{"compound": "Rh3Pt", "space_group": "I4/mmm", "method": "r²SCAN", "volume [Å³ per atom]": 14.1}
{"compound": "Pb2Cd2S3Te (010)", "space_group": "No. 8", "system": "8.2 Å thick film", "method": "GGA-PBEsol", "EA [eV]": 3.53}